Simulation summary

| Crystal | Symmetry | System | Method | Result | experiment |
|---|---|---|---|---|---|
| V2CO | R-3m | no spin | r²SCAN | mass density 5.89 g/cm^3; cohesion energy 6.27 eV atom⁻¹; DOS at EF 0.47 per eV per atom | - |
| Al₂BaSi₂ | I4/mmm | - | GGA-PBEsol | mass density 3.86 g/cm^3; DOS at EF 0.23 per eV per atom | - |
| PbPt₂Nd | P6₃/mmc | - | r²SCAN | mass density 13.94 g/cm^3; energy above the convex hull of competing phases 54 meV/atom; DOS at EF 0.49 per eV per atom | - |
| Na2PtP | P63/mmc | - | r²SCAN | mass density 6.03 g/cm^3; cohesion energy 3.33 eV atom⁻¹; DOS at EF 0.35 per eV per atom | - |
| LiCrC₂O₆ | R3̄ | - | r2SCAN+U | mass density 3.29 g/cm^3; energy above the convex hull of competing phases -53 meV/atom | - |
| AgCs₂Cl₄ | I4/mmm | - | HSEsol | mass density 3.85 g/cm^3; energy above the convex hull of competing phases 21 meV/atom | - |
| MoVFeO₇ | P1̄ | - | r2SCAN+U | mass density 2.21 g/cm^3; energy above the convex hull of competing phases 67 meV/atom | - |
| YPtAs | P63/mmc | - | GGA-PBE | mass density 9.72 g/cm^3; energy above the convex hull of competing phases -35 meV/atom; cohesion energy 5.46 eV atom⁻¹; DOS at EF 0.237 per eV per atom | - |
| ZrCuRb₃S₄ | P2/c | - | r²SCAN | mass density 3.13 g/cm^3; energy above the convex hull of competing phases 71 meV/atom; cohesion energy 4.00 eV atom⁻¹ | - |
| CoTa₈Te | C2/m | - | r2SCAN+rVV10 | mass density 14.48 g/cm^3; energy above the convex hull of competing phases 177 meV/atom; cohesion energy 7.38 eV atom⁻¹; DOS at EF 0.89 per eV per atom | - |
| MnMgCl₄ | P2/c | - | r2SCAN+U | mass density 2.58 g/cm^3; energy above the convex hull of competing phases 1 meV/atom | - |
| Be₃ZnO₄ | P6₃mc | - | r²SCAN | mass density 4.07 g/cm^3; cohesion energy 5.60 eV atom⁻¹ | - |
| manganese thiochromite (MnCr₂S₄) | C2/m | - | r²SCAN | mass density 3.83 g/cm^3; energy above the convex hull of competing phases 49 meV/atom; cohesion energy 4.21 eV atom⁻¹ | - |
| Ba2SiS4 | P21/m | - | GGA-PBE | mass density 3.67 g/cm^3; energy above the convex hull of competing phases -50 meV/atom; cohesion energy 4.60 eV atom⁻¹ | Ba2SiS4 (orthorhombic, Pnma): density = 3.936 g/cm³ (single crystal, X-ray density) |
| Tl2Te | Fm-3m | - | r2SCAN+rVV10 | mass density 7.62 g/cm^3; cohesion energy 2.62 eV atom⁻¹; DOS at EF 0.03 per eV per atom | Tl2Te (C2/c): cohesive energy = 2.22 eV per atom (heats of formation) |
| Cs2BF3(BF4)2 | C2 | - | GGA-PBEsol | mass density 2.50 g/cm^3 | - |
| LiB2H6 | P2 | - | GGA-PBE | mass density 0.67 g/cm^3; energy above the convex hull of competing phases 67 meV/atom; cohesion energy 3.29 eV atom⁻¹ | - |
| RhK₂F₄ | I4/mmm | - | r²SCAN | mass density 3.63 g/cm^3; energy above the convex hull of competing phases 178 meV/atom; cohesion energy 3.86 eV atom⁻¹ | - |
| SnPd₂K₂ | Immm | - | r²SCAN | mass density 4.96 g/cm^3; energy above the convex hull of competing phases 98 meV/atom; cohesion energy 2.88 eV atom⁻¹; DOS at EF 0.49 per eV per atom | - |
| chalcopyrite magnesium silicon nitride | - | - | r²SCAN | mass density 3.16 g/cm^3; cohesion energy 5.33 eV atom⁻¹ | MgSiN2 (Pna21): density = 3.12 g/cm³ (X-ray density, X-ray powder diffraction) |
| rubidium hexafluorotantalate (RbTaF₆) | P6₃/mmc | - | r²SCAN | mass density 3.00 g/cm^3; energy above the convex hull of competing phases 27 meV/atom; cohesion energy 5.21 eV atom⁻¹ | - |
| Cs2IrF6 | P-3m1 | - | r²SCAN | mass density 5.65 g/cm^3; energy above the convex hull of competing phases -61 meV/atom; cohesion energy 3.98 eV atom⁻¹ | - |
| HfCu₃Te₃I | R3m | - | r2SCAN+rVV10 | mass density 6.76 g/cm^3; energy above the convex hull of competing phases 68 meV/atom; cohesion energy 3.92 eV atom⁻¹ | - |
| CrZrSi | P4/nmm | non-spin-polarized | GGA-PBE | mass density 6.03 g/cm^3; cohesion energy 5.54 eV atom⁻¹; DOS at EF 0.98 per eV per atom | - |